Computed values

compound	symmetry	case	method	remark	result	experiment
intermetallic Mn2Fe2Co	R-3m, #166	(10-11) surface plane, t_film = 4.2 Å	PBEsol	doubtful	surface energy 3.2 J/m²	-
LaZnAl	Pnma	-	HSE06	-	density of states within about 0.4 eV of the Fermi level 0.405 states/eV per atom	-
HfPdGa2	Pnma	(100) surface, 16.3 Å film	rev-vdW-DF2	-	work function 4.4 eV	-
MgIrP (magnesium iridium phosphide)	P-62m, #189	P-site As (next to 3 Ir and 6 Mg), with 5.56% arsenic	PBEsol	-	density of states within about 0.4 eV of the Fermi level 0.253 states/eV per atom	-
HfNiGe (hafnium nickel germanide)	Pnma, #62	(0 1 0) surface plane, t_film = 9.6 Å	vdW-DF3-opt2	-	work function 4.6 eV	-
ordered Ta2W0.5Mo0.5	P4/mmm, #123	(1 1 0) surface plane, t_film = 9.1 Å	PBEsol	-	density of states within about 0.2 eV of the Fermi level 0.888 states/eV per atom	-
intermetallic MoCo3	Pmmn, #59	-	r2SCAN+rVV10	-	net magnetic moment 0.5 μB per atom	-
SrTiVO5 (strontium titanium vanadium oxide)	C2/c, #15	Sr-site Ba, substituted fraction x = 1/4	r2SCAN	doubtful: the cells may differ in a second way, such as a distortion that only some of them made, so their differences needn't come from the stated change	lattice constant a 6.847 Å; lattice constant b 9.284 Å; mean distance from the doped site to its 7 nearest neighbours 2.699 Å; change in volume per atom 2.449 %	-
SiO2	P212121, #19	-	HSE06	-	formation energy -2.9 eV per atom	SiO2 (alpha quartz, P3121): formation enthalpy = -910.94 kJ/mol
fluorite-type PtSn2	-	-	LDA	-	density of states within about 0.4 eV of the Fermi level 0.381 states/eV per atom	-
intermetallic NiCu2Al2	-	thin (010)-oriented layer, t_film ≈ 7 Å, surface ∥ parent {001}_tet, Ga replacing the outermost Al	r2SCAN	-	computed band gap 0.0 eV	-
Al5BN3As3	P3m1, #156	neutral Al vacancy (site 5 of 5), 48-atom host supercell	PBEsol	-	density of states within about 0.4 eV of the Fermi level 0.101 states/eV per atom	-
Cu3SbS4	Pmn21	Ga substituting for Cu (site 2 of 2), 1 in 12	r2SCAN	-	lattice constant a 7.571 Å; lattice constant b 6.555 Å; lattice constant c 6.336 Å; mean distance from the doped site to its 4 nearest neighbours 2.303 Å; change in volume per atom 1.562 %	-
Na2US3	C2/m	(010) surface, 11.9 Å film	HSE06	-	electron affinity 3.3 eV	-
Co2AsTe2	P63/mmc, #194	-	HSE03	-	density of states within about 0.2 eV of the Fermi level 0.248 states/eV per atom	-
intermetallic Ti2In5	P4/mbm, #127	Ti-site Ag, substituted fraction x = 1/8	HSE06	doubtful: it includes the strain energy of another functional's geometry	substitution energy 1.3 eV	-
intermetallic Ti2VFe	P4/mmm, #123	-	SevenNet-l3i5 (machine-learned potential)	-	formation energy -0.3 eV per atom	-
Cu3Au-type NbIr3	-	Ir-site Sb, substituted fraction x = 1/24	r2SCAN+SOC	-	substitution energy 2.1 eV	-
VB3 (vanadium boride)	C2/m, #12	-	HSEsol	-	volume 7 Å³ per atom	-
intermetallic Co2Pd2Ni	I4mm, #107	(1 1 0) surface plane, t_film = 3.7 Å	PBEsol+DMFT	-	largest lasting moment of a d shell in the paramagnet 1.717 μB; largest instantaneous moment of a d shell 1.931 μB; mass enhancement of the quasiparticles 4.982	-
Nb5Al3	-	(101) film, about 11 Å thick	PBEsol	-	work function 4.3 eV	-
Ba2CoB2O6	C2/m, #12	(1 0 0) surface plane, t_film = 8.3 Å	r2SCAN	not the ground state	electron affinity 1.4 eV	-
RbSbTe2	R3m, #160	(11-20) surface plane, t_film = 8.9 Å	HISS	-	computed smallest direct gap 2.023 eV	-
Heusler MnFe2Si	-	Fe-site Sn, substituted fraction x = 1/16	r2SCAN	doubtful: it includes the strain energy of another functional's geometry	substitution energy 3.5 eV	-
Sr2RhAuC (strontium rhodium gold carbide)	P4/mmm, #123	-	LDA	-	density of states within about 0.4 eV of the Fermi level 0.381 states/eV per atom	-
Au5AgSb (gold silver antimonide)	P4/mmm, #123	Sb-site As, substituted fraction x = 1/4	MS-B86bl	-	density of states within about 0.4 eV of the Fermi level 0.372 states/eV per atom	-
Sr2VN3 (strontium vanadium nitride)	C2/c, #15	vanadium-site Ta, substituted fraction x = 1/4	HLE17	-	computed widest gap near the Fermi level 1.848 eV; computed gap between filled and empty levels 1.848 eV	-
MgCO3	P321, #150	neutral O vacancy (site 2 of 2), 45-atom host supercell	HSE06	-	computed widest gap near the Fermi level 5.149 eV; computed gap between filled and empty levels 5.149 eV	-
FeB-type ZrGe	-	Ge-site As, substituted fraction x = 1/16	r2SCAN+D3(BJ)	doubtful: it includes the strain energy of another functional's geometry	substitution energy -0.1 eV	-
intermetallic TaZn8	I4/mmm, #139	(1 1 0) surface plane, t_film = 11.6 Å	PBEsol	-	density of states within about 0.2 eV of the Fermi level 0.366 states/eV per atom	-
intermetallic CoNi2RuCu3	Imm2, #44	-	PBEsol	-	formation energy 0.2 eV per atom	-
intermetallic Nb2PtPd9	P4/mmm, #123	-	LDA	-	density of states within about 0.4 eV of the Fermi level 0.534 states/eV per atom	-